Computed values

Within SevenNet-0 (machine-learned potential), P(Se) in Th2N2Se in I4/mmm (1 in every 5 substituted) is found to have a substitution energy of 2.09 eV.
Sb(S) in S in P3121 (1 in every 27 substituted) was studied in PET-OMat-S (machine-learned potential), where its substitution energy equals 0.37 eV.
Within r²SCAN+SOC, Cu(Mg) in B2 MgSc (1 in every 16 substituted) (remark: doubtful: it includes the strain energy of another functional's geometry) is found to have a substitution energy of -0.07 eV.
Sr(Ba) in BaPtSi3 in I4mm (1 in every 5 substituted) was studied in r²SCAN+SOC (remark: doubtful: it includes the strain energy of another functional's geometry), where its substitution energy equals -0.20 eV.
Cl substituting for S (next to 4 Cd) in Cd5ZnS3Se3 in P3m1 (1 in 9) was studied in PBE (remark: doubtful: it includes the strain energy of another functional's geometry), where its substitution energy equals 0.33 eV.
Within PBE, Bi(S) (site 3 of 4) in W3MoS4Se4 in P3m1 (1 in every 12 substituted) (remark: doubtful: it includes the strain energy of another functional's geometry) is found to have a substitution energy of 2.92 eV.
Ge(Ga) (site 1 of 3) in Ga3Al2As5 in Cm (1 in every 9 substituted) was studied in SCAN (remark: doubtful: it includes the strain energy of another functional's geometry), where its substitution energy equals 1.44 eV.
Within PBE, Mn(Mo) (site 1 of 2) in MoN in P63/mmc (1 in every 16 substituted) (remark: doubtful) is found to have a substitution energy of 0.51 eV.
Within PET-OMat-S (machine-learned potential), Ag(Mg) in MgCdSn2O6 in R3 (1 in every 4 substituted) is found to have a substitution energy of 6.17 eV.
Co(Li) in rock-salt LiH (1 in every 27 substituted) was studied in PBE, where its substitution energy equals 1.21 eV.
Sb(Ta) (site 1 of 2) in TaSiC2 in P3m1 (1 in every 8 substituted) was studied in vdW-DF-cx (remark: doubtful: it includes the strain energy of another functional's geometry), where its substitution energy equals 4.02 eV.
Within PBEsol, Nb(Ti) in anatase TiO2 in I41/amd (1 in every 10 substituted) is found to have a substitution energy of 1.21 eV.
Within MS2, Cd substituting for Al in Sc4AlN5 in R-3m (1 in 4) (remark: doubtful: it includes the strain energy of another functional's geometry) is found to have a substitution energy of 5.34 eV.
Within MACE-MPA-0 (machine-learned potential), Ru(Nb) (site 2 of 2) in NaLiNb2O6 in R3 (1 in every 8 substituted) is found to have a substitution energy of 6.67 eV.
Zn(Co) in CoCuGa3 in P3m1 (1 in every 6 substituted) was studied in PBE, where its substitution energy equals 1.20 eV.
Within PBEsol, In substituting for Si (6-fold site) in Ge2SiN4 in R3m (1 in 4) is found to have a substitution energy of 5.41 eV.
Within PBEsol, Ge substituting for C (next to 6 Ta) in Ta2TiC3 in P-3m1 (1 in 12) is found to have a substitution energy of 4.27 eV.
Within LDA, In(Ga) (next to 1 Ga and 3 Se) in Ga2SeS in P-6m2 (1 in every 16 substituted) (remark: doubtful: it includes the strain energy of another functional's geometry) is found to have a substitution energy of 0.40 eV.
Within r2SCAN, Hg substituting for Ga in GaP in P3m1 (1 in 18) (remark: doubtful: it includes the strain energy of another functional's geometry) is found to have a substitution energy of 2.15 eV.
Ni(Ti) in cubic SrTiO3 in Pm-3m (1 in every 7 substituted) was studied in r2SCAN, where its substitution energy equals 8.21 eV.
Within PBEsol, a B-on-Zn substitution (site 3 of 3) in Hg3 S5 Se1 Zn3 in P3m1, no. 156 (on 1 of 9 sublattice sites) is found to have a substitution energy of 2.93 eV.
Within PBEsol, Fe(Si) in Mg2GeSiN4 in P21 (1 in every 4 substituted) (remark: doubtful) is found to have a substitution energy of 5.03 eV.
Mg(Sb) in GeSb2Te4 in R-3m (1 in every 8 substituted) was studied in PBE (remark: doubtful: it includes the strain energy of another functional's geometry), where its substitution energy equals -0.90 eV.
Within PBE, Cd(Al) (site 2 of 2) in Al3In in I4/mmm (1 in every 24 substituted) (remark: doubtful: it includes the strain energy of another functional's geometry) is found to have a substitution energy of 0.13 eV.
P(S) in CsLaS2 in R-3m (1 in every 14 substituted) was studied in PBE, where its substitution energy equals 3.21 eV.
Ta(Y) in YB2C2 in P4/mbm (1 in every 8 substituted) was studied in LDA+SOC, where its substitution energy equals 3.46 eV.
Within PET-OMAD-S (machine-learned potential), Ti(Ta) in TaWMoP3 in P3m1 (1 in every 4 substituted) is found to have a substitution energy of -0.69 eV.
Within SevenNet-0 (machine-learned potential), C(N) in Ti2NBr in P-6m2 (-1% biaxial strain in the (0001) plane (indexed on the ordered cell), 1 in 9) is found to have a substitution energy of 1.65 eV.
Ti(Sc) (site 1 of 2) in Sc3AlN4 in R-3m (1 in every 12 substituted) was studied in LDA (remark: doubtful: it includes the strain energy of another functional's geometry), where its substitution energy equals 0.11 eV.
Bi substituting for Te in Be4Te3Se in P-43m (1 in 12) was studied in r2SCAN, where its substitution energy equals 2.59 eV.
As(C) in 2H-SiC (1 in every 24 substituted) was studied in PBEsol, where its substitution energy equals 4.19 eV.
Within PBE, Hg(In) (4-fold site) in Ca2In2O5 in Ima2 (1 in every 8 substituted) is found to have a substitution energy of 3.72 eV.